BaSeP$_2$O$_8$ (space group C2/m) | MS0 (remark: doubtful) | electron band mass: 1.01 m0
ordered W$_{0.5}$Mo$_{0.5}$O$_3$ (space group R3m) | PBEsol | electron band mass: 0.82 m0
SrCu$_2$O$_2$ (space group I4$_1$/amd) | LDA (remark: doubtful: the differences between the cells may be largely numerical noise or rounding) | electron band mass: 1.15 m0
ordered K$_{0.5}$Na$_{0.5}$NbO$_3$ (space group Cm) | LDA (remark: doubtful) | electron band mass: 0.38 m0
PbIn$_2$SnO$_6$ (space group R$\bar{3}$), under 6 GPa | r²SCAN | electron band mass: 0.31 m0
α-PbO2-type MgH$_2$, +1.6% strain along the [010] axis, no transverse cell relaxation | TM | electron band mass: 0.55 m0
orthorhombic KCNS | PBEsol (remark: doubtful: the result may have an error that comes from the set-up or the analysis) | electron band mass: 0.92 m0
GaBN$_2$ (space group P$\bar{6}$m2), under 3 GPa | HSE06+D3 | electron band mass: 0.55 m0